Computed values

According to r2SCAN, Bi substituting for Se in Mg2Zn2SeTe3 [Pm] (1 in 4) has a ΔE_sub of 2.54 eV.
At the r2SCAN level, PtAu₄(101) surface [I4/m] (10.3 Å thick layer) shows a mean nearest-neighbour (NN) spacing of 2.792 Å, a geometric slab thickness excluding atomic radii of 9.346 Å and a shortest interatomic contact of 2.750 Å.
According to r2SCAN+rVV10, Sc₄Pd₂Al [R3̄m] has a density of states within about 0.2 eV of the Fermi energy of 0.733 states/eV per atom.
At the HISS level, the (11-20) surface of wurtsalt ZnZrN2 [P3m1] (9.8 Å film) shows a theoretical direct gap Eg,dir of 3.741 eV.
According to HSE06, a V_Hf⁰ center in La₂HfZrO₇ [Imma] (44-atom cell, chemical potentials of the pure elements) (remark: doubtful: it includes the strain energy of another functional's geometry) has an E_f of 18.37 eV.
When undoped In2S3 (I41/amd) is measured, the band gap is 2.1 eV. According to PBEsol, Y substituting for In in In2S3 [R-3c] (1 in 12) has a theoretical widest band gap in the vicinity of the Fermi level of 0.681 eV and a theoretical E_LUMO − E_HOMO of 0.681 eV.
According to r2SCAN, a film, in (110) orientation, of CrIr₄ (film thickness ~8 Å, {210}-oriented with respect to the parent cubic axes) has a net spin moment of 0.51 Bohr magnetons per atom.
At the r2SCAN+D4 level, the (010) surface of In4AlAs3Sb2 [Cm] (6.5 Å film) shows a theoretical direct gap Eg,dir of 0.854 eV.